DFT results

At the optB88-vdW//rev-vdW-DF2 level, the reaction cyclo[C(CHCH3)CHCHCHCHCH]* + O* → cyclo[C(CHCH2)CHCHCHCHCH]* + OH* on Ru(0001) (remark: not checked against measurements) shows an energy change of the surface reaction, each species adsorbed on its own of 0.49 eV.
At the DD-PBE0 on HSE06 geometries level, the carbon interstitial in monoclinic ZrO2 in P2_1/c (charge +3, spin 1/2, about C1 symmetry, nucleus: C with 3 O at 1.35 to 1.39 Å and 3 Zr at 2.65 to 2.76 Å, part of the defect and with the most spin) (remark: this charge is never the stable one) shows a ¹³C Fermi contact term a of 432 MHz, a dipolar ¹³C hyperfine coupling constant T (A∥ = a_iso + 2T) of 61.0 MHz and a Voronoi atomic spin population ρ of 0.582 electrons.
According to r2SCAN with semicore states, an O atom (bonded to 1 In and 2 Ga at 1.83 to 2.08 Å) in a-In–Ga–Zn–O with cation ratio In:Ga:Zn = 3:2:1 (undefected host, quenched structure no. 2) (remark: such values missed their lab check; a learned potential made the glass) has an oxygen-17 quadrupolar coupling C_Q of 5.01 MHz.
At the harmonic transition-state theory on RPBE//rev-vdW-DF2 level, the reaction Rh(acac)3* → Rh(acac)2* + acac* on Al/Rh-terminated RhAl(110) (acac: acetylacetonate) (remark: DFT didn't follow the whole path; the reactant is unbound in this method, so this means little) shows a log10(k_f/s⁻¹) at 200 °C of 3.2, a log10(k_f/s⁻¹) at 300 °C of 4.9 and a log10(k_f/s⁻¹) at 400 °C of 6.1.